Simulation summary

DFT-HSE06 predicts that a pair made of zirconium on the hafnium site and fluorine on the oxygen site in monoclinic hafnium oxide (P2₁/c, No. 14) (charge 0, spin 1/2, on the O site with 3 Hf at a mean 2.08 Å, about C1 symmetry, nucleus: Hf with 7 O at 2.05 to 2.25 Å, 3.36 Å from the atom with the most spin) (remark: hardly checked against measurements for such a metal; the isotropic part lacks core polarization) has a principal ¹⁷⁷Hf hyperfine value (smallest in size) of 15.5 MHz, a principal ¹⁷⁷Hf hyperfine value (middle in size) of 16.5 MHz and a principal ¹⁷⁷Hf hyperfine value (largest in size) of 16.9 MHz.
DFT-HSE06 gives a pair made of lanthanum on the hafnium site and fluorine on the oxygen site in HZO (Pc, No. 7) (polar orthorhombic phase, Hf and Zr in alternate (001) planes, charge -1, spin 1/2, on the O site with 1 Hf and 2 Zr at a mean 2.11 Å, about C1 symmetry, nucleus: Hf with 7 O at 2.05 to 2.25 Å, 3.21 Å from the atom with the most spin) (remark: hardly checked against measurements for such a metal; the isotropic part lacks core polarization) a principal ¹⁷⁷Hf hyperfine value (smallest in size) of 0.22 MHz, a principal ¹⁷⁷Hf hyperfine value (middle in size) of -9.74 MHz and a principal ¹⁷⁷Hf hyperfine value (largest in size) of -12.3 MHz.